First-principles data

## Rh6Sb4Tl (P-6m2, no. 187)
r2SCAN results
V/N: 18.3 A^3/atom

## Ga2O5Pb (Cmcm, no. 63)
HSE06 results
calculated E_gap: 2.35 eV

## AgBiS (Pnma)
HSE06 results
calculated E_gap: 0.56 eV

## Mg3WN4 (Pmn21), (010) surface
r2SCAN results
ionisation potential from a semi-local functional: 5.15 eV
electron affinity (semilocal DFT): 1.03 eV